Crystal; System; Method; Remark; Impurity segregation energy at the most favourable site with respect to a substitutional lattice site in bulk NiAl (negative = exothermic) [eV]
substitutional Mn on the Al site at the Σ3 (112)[1-10] symmetric tilt grain boundary of CsCl-type NiAl; one solute atom per 0.80 nm²; RPBE; not checked against measurements; -0.14